transition-state theory on optB88-vdW//r2SCAN+rVV10 gives the reaction Ta(NtBu)(NMe2)3 → C10H26N4Ta* + H* (by C-H scission; Ta(NtBu)(NMe2)3 = (tert-butylimido)tris(dimethylamido)tantalum) on Cu (111), bare (surface cell area 1.48 nm², p = 10 Pa) (remark: r2SCAN+rVV10 missed its lab check on sticking probabilities) a Arrhenius activation energy of the reaction from the adsorbed state (250 °C) of 0.86 eV, a log10 of the rate constant of the reaction from the adsorbed state in s⁻¹ (250 °C) of 5.8, a log10 of the reverse rate constant in s⁻¹ (250 °C) of 9.9 and a log10 of the reaction probability per collision (250 °C) of -2.2.
rev-vdW-DF2//r2SCAN+rVV10 gives the reaction F* + MoOCl4 → MoOFCl4* (bound by one of its O in the place of that F) on amorphous SiO2 surface with 4.1 F atoms per nm² (1.45 nm² supercell) (remark: r2SCAN+rVV10 missed its lab check on barriers; one patch of a glass that a learned potential made; the slab has a lower form) an activation barrier (from the adsorbed state) of 1.36 eV and a transition-state energy (relative to the separated reactants) of 0.81 eV.
transition-state theory on HSE06-D3(BJ)//r2SCAN+rVV10 predicts that the reaction O-H* + HfCp(OMe)3 → O-Hf(C5H5)(OMe)2* + MeOH (HfCp(OMe)3 = (cyclopentadienyl)trimethoxohafnium) at a full inhibitor layer of (dimethylamino)trimethylsilane (bound by SiMe3(NMe2) + H* → SiC3H9* + C2H7N; 2.5 per nm²) on amorphous HfO2 film surface with an areal OH density of 6.7/nm² (surface cell area 1.19 nm², p = 10 Pa) (remark: not checked against measurements; one patch of a glass that a learned potential made; with estimated vibrations) has a Arrhenius activation energy of the reaction from the adsorbed state (250 °C) of 1.09 eV, a log10 of the rate constant of the reaction from the adsorbed state in s⁻¹ (250 °C) of -3.3, a log10 of the reverse rate constant in s⁻¹ (250 °C) of 11.1 and a log10 of the reaction probability per collision (250 °C) of -13.2.
optB88-vdW//r2SCAN+rVV10 predicts that the reaction [C6H5N]H* + Mo(NtBu)2(NMe2)2 → [C6H5N]Mo(NtBu)2(NMe2)* + HNMe2 (Mo(NtBu)2(NMe2)2 = bis(tert-butylimido)bis(dimethylamido)molybdenum) at a full inhibitor layer of aniline (bound by aniline → C6H6N* + ½ H2; 2.7 per nm²) on W (110), bare (1.48 nm² supercell) (remark: not checked against measurements) has a reaction energy (from the separated reactants to the adsorbed products) of -1.38 eV and a reaction energy (from the separated reactants to the separated products) of -0.69 eV.
r2SCAN+rVV10 predicts that the reaction Co(iPr-amd)2 → Co(iPr-amd)* + iPr-amd* (Co(iPr-amd)2 = bis(N,N'-diisopropylacetamidinato)cobalt) on Ru (0001), bare (1.57 nm² supercell) (remark: crowded by its periodic images) has a Bader charge of the reacting Ru atom at the transition state of -0.09 e and a Bader charge of the reacting Co atom at the transition state of 0.64 e.
transition-state theory on r2SCAN+rVV10 predicts that tricarbonyl(trimethylenemethane)ruthenium adsorbed on a full inhibitor layer of (dimethylamino)trimethylsilane (bound by SiMe3(NMe2) + H* → SiC3H9* + C2H7N; 2.8 per nm²), less one molecule per cell, on OH-covered wurtzite CoO(0001) (5.7 bridging OH/nm²) as a model for the native oxide on Co (1.40 nm² supercell) (remark: not checked against measurements; with estimated vibrations) has a Arrhenius activation energy of molecular desorption (250 °C) of 0.73 eV, a log10 of the prefactor of molecular desorption in s⁻¹ (250 °C) of 17.6, a log10 of the rate constant of molecular desorption in s⁻¹ (150 °C) of 8.9, a log10 of the rate constant of molecular desorption in s⁻¹ (250 °C) of 10.6 and a log10 of the rate constant of molecular desorption in s⁻¹ (350 °C) of 11.7.
transition-state theory on optB88-vdW//r2SCAN+rVV10 gives tricarbonyl(trimethylenemethane)ruthenium adsorbed on a full inhibitor layer of pinacolborane (bound by HBpin → HBpin*; 2.2 per nm²), less one molecule per cell, on clean TiN(100) (1.78 nm² supercell) (remark: not checked against measurements; its electronic state is in doubt; the inhibitors move aside, over an unknown barrier; with estimated vibrations) a Arrhenius activation energy of molecular desorption (250 °C) of 1.29 eV, a log10 of the rate constant of molecular desorption in s⁻¹ (150 °C) of 3.9, a log10 of the rate constant of molecular desorption in s⁻¹ (250 °C) of 6.9 and a log10 of the rate constant of molecular desorption in s⁻¹ (350 °C) of 8.9.
transition-state theory on rev-vdW-DF2//r2SCAN+rVV10 gives the reaction Si-H* + Ru(dmbd)(CO)3 → Si-Ru(CO)3(dmbd·H)* (Ru(dmbd)(CO)3 = tricarbonyl(2,3-dimethylbutadiene)ruthenium) on β-Si3N4(0001) with 6.0 Si-H/nm² and 6.0 NH/nm² (surface cell area 1.50 nm², p = 10 Pa) (remark: this method missed its lab check on sticking probabilities; with estimated vibrations) a log10 of the rate constant of the reaction from the adsorbed state in s⁻¹ (250 °C) of -5.4.